{"compound": "Ba₂CaFeMo₂O₉", "space_group": "#7", "method": "r2SCAN meta-GGA", "net magnetic moment μ [μB/atom]": 0.00}
{"compound": "TmGaSi", "space_group": "#109", "method": "r2SCAN meta-GGA", "remark": "4f moments left out", "net magnetic moment μ [μB/atom]": 0.00}
{"compound": "MgCd₂Sb₂", "space_group": "#142", "method": "r2SCAN+rVV10", "net magnetic moment μ [μB/atom]": 0.00}
{"compound": "NiRh2Be6", "space_group": "P-3m1", "method": "r2SCAN meta-GGA", "net magnetic moment μ [μB/atom]": 0.00}
{"compound": "Pr₂₃Os₇Tl₄", "space_group": "#186", "method": "DFT (PBEsol)", "remark": "4f moments left out", "net magnetic moment μ [μB/atom]": 0.00}
{"compound": "Mn₃ScO₆", "space_group": "#73", "method": "r2SCAN meta-GGA", "remark": "the magnetic order is undecided", "net magnetic moment μ [μB/atom]": 0.00}
{"compound": "ScTi₆Sn₄", "space_group": "#166", "method": "r2SCAN meta-GGA", "remark": "the magnetic order is undecided", "net magnetic moment μ [μB/atom]": 0.58}
{"compound": "Ba₃InP₃", "space_group": "#64", "method": "r2SCAN meta-GGA", "net magnetic moment μ [μB/atom]": 0.00}
{"compound": "Pt₂Ag₄Zn", "space_group": "#139", "method": "r2SCAN meta-GGA", "net magnetic moment μ [μB/atom]": 0.00}
{"compound": "Os₂GaGe₂", "space_group": "#116", "method": "r2SCAN meta-GGA", "remark": "the magnetic order is undecided", "net magnetic moment μ [μB/atom]": 0.09}
{"compound": "InGa₄S₅", "space_group": "#58", "method": "r2SCAN+rVV10", "net magnetic moment μ [μB/atom]": 0.00}
{"compound": "Cs₂SrCdBiAs", "space_group": "#26", "method": "r2SCAN+rVV10", "net magnetic moment μ [μB/atom]": 0.00}